DFT results

formula & symmetry & theory & density of states within about 0.4 eV of the Fermi energy [states/eV per atom] \\
\hline
NbSiC2 & R3m & PBE & 0.403 \\